r2SCAN+rVV10 with HSE06 band edges run on BaZnOS(010) (Cmcm) on CuGaS₂(101) (I4̄2d) finished: Ev(film) - Ev(substrate) = -1.22 eV, Ec(film) - Ec(substrate) = -0.0213 eV
r2SCAN+rVV10 run on Ta(110)/orthorhombic perovskite-structured CaTiO₃(100) stack finished: interfacial distance = 1.30 Å
r2SCAN+rVV10 with HSE06 band edges run on Hf₂Si(101) (I4/mcm)/Al₂O₃(112̄3) (R3̄c) Schottky contact, lattice match 2 (remark: this method failed a lab check: a barrier's change between two metals on one substrate) finished: n-type barrier height = 4.00 eV, p-type barrier height = 4.20 eV
r2SCAN+rVV10 with HSE06 band edges run on CuTe(001) (Pmmn)/NaI(100) (Fm3̄m) Schottky contact (remark: this method failed a lab check: a barrier's change between two metals on one substrate) finished: n-type barrier height = 3.09 eV, p-type barrier height = 1.38 eV